DFT results

Compound; Symmetry; Case; Theory; Remark; Result; experimental value
NaAlS2; R-3m; -; r²SCAN; -; average volume per atom 18 Å³ per atom; -
NaSi2N3; Cmc21; -; a calculation of effective masses (r²SCAN on HSE06's structure, without spin-orbit coupling); -; "direction-averaged hole mass 1.82 mₑ; DOS effective mass of electrons mde 0.41 mₑ; m*e along the lightest axis 0.40 mₑ; effective electron mass mn* in the direction of largest mass 0.44 mₑ; energy of the next band above the CBM at the same k-point, relative to the CBM 0.77 eV; valence-band DOS effective mass 3.38 mₑ"; -
Cs3Rh6Bi2As4; I4/mmm; -; r²SCAN; -; "calculated density 7.43 g/cc; E_hull (compound itself excluded from the hull) 3 meV per atom; cohesive energy 3.99 eV per atom; DOS(EF) 0.31 per eV per atom"; -
NdNi4In; F-43m; -; r²SCAN; 4f levels left out; calculated band gap Eg 0.0 eV; -
Cd3SiO5; R3m; -; HSE06; -; average volume per atom 17 Å³ per atom; -
AsSeI; P21/c; -; r²SCAN+D4; -; ΔHf -0.2 eV per atom; -
TlReO4; I41/a; -; r²SCAN; -; ε(0) 10; -
ordered Ba0.5Sr0.5Sn3; P-6m2; -; r²SCAN, for the best-conducting or the mean polarisation; -; lowest plasmon energy (best-conducting or mean polarization) 11.83 eV; -
ordered Hg0.25Cd0.75Se; C2/m; -; r²SCAN+rVV10; -; E_hull (compound itself excluded from the hull) 105 meV per atom; -
BiClF2; R3m; -; vdW-DF-cx; -; ΔHf -2.0 eV per atom; -
Y5AlGe2; Cmcm; -; r²SCAN; -; "calculated density 4.92 g/cc; E_hull (compound itself excluded from the hull) 8 meV per atom; cohesive energy 4.73 eV per atom; DOS(EF) 0.58 per eV per atom"; -
LaCoN3; C2/m; -; r²SCAN; -; average volume per atom 16 Å³ per atom; -
K3AgW2O8; C2/c; -; HSE06; -; calculated band gap Eg 5.0 eV; -
Cs3ScV2O8; P-3m1; -; r²SCAN; -; ΔHf -2.8 eV per atom; -
Y3Al; Pm-3m; -; PBEsol; -; ΔHf -0.2 eV per atom; -
hexagonal CdTe; -; -; r²SCAN; -; "dh 0.7 pC/N; minimum principal strain per unit electric field along the polar axis -1.4 pC/N; max. piezoelectric shear coefficient d_shear 4.7 pC/N; maximum thickness-shear electromechanical coupling coefficient k² 0.3 %"; -
Ca3Sc2Zr3O12; Ia-3d; -; r²SCAN; -; magnetic moment per atom 0.0 Bohr magnetons per atom; -
Y2RuGe2; C2/m; -; r²SCAN; -; rms electron velocity at the Fermi level 2.51 10⁵ m/s; -
Janus SnSeS; P3m1; -; the Wannier-Mott model (on r²SCAN's masses and permittivity); -; "Wannier exciton Bohr radius aX 10.8 Å; Eb (Wannier-Mott) 0.086 eV"; -
TaTc2As; Fm-3m; -; r²SCAN; -; average volume per atom 15 Å³ per atom; -
Ruddlesden–Popper Sr3Ti2O7; I4/mmm; -; r²SCAN; -; ΔHf -3.4 eV per atom; -
Ba2ZnWO6; Fm-3m; -; HSE06; -; ε(0) 36; static permittivity 28.1 (ceramic, at 8 GHz, sintered at 1340 C)
TaO2(CNO); C2/m; -; HSE06; -; calculated band gap Eg 3.3 eV; -
Zr2NbC3; P-3m1; -; PBEsol; -; "average linear CTE at 300 K from full quasi-harmonic PBEsol calculations 5.9 ppm/K; PBEsol thermal expansion mode cancellation ratio −α_neg/α_pos at 300 K 0.0 %"; -
Zr2As3Se; P4mm; -; r²SCAN+rVV10; -; average volume per atom 19 Å³ per atom; -
RaBaAu; R3m; -; PBEsol with the coupling to phonons; -; linear specific heat coefficient 8.30 mJ/(mol K²); -
RaPb2F6; Immm; -; HSE06; without LO-TO splitting; highest Γ-point phonon frequency 308 1/cm; -
CuZnAsSe4; I-4; -; r²SCAN+rVV10; -; average volume per atom 23 Å³ per atom; -
Hg6TaTe4F9; R3; -; r²SCAN with independent particles and HSE06's gap, at long wavelengths; -; "independent-particle birefringence Δn in the long-wavelength limit 0.009; n(0) (IPA) 1.99"; -
PbVS2; P63/mmc; -; r²SCAN; -; ΔHf -0.9 eV per atom; -
Hg5O3; C2; temperature: 600, doping: 20; r²SCAN; -; calculated band gap with SOC (negative for band overlap) 0.93 eV; -
La2CuTe4; P21/m; -; r²SCAN+rVV10; -; "spin polarization of the current (negative for minority spin) 0.0 %; rms electron velocity at the Fermi level 12.39 10⁵ m/s; smallest principal value of the plasma frequency tensor 0.11 eV; resistivity–mean free path product 64.3 10⁻¹⁶ Ω m²; best-axis ρλ product 21.5 10⁻¹⁶ Ω m²; plasma frequency along the direction where it is highest 5.31 eV"; -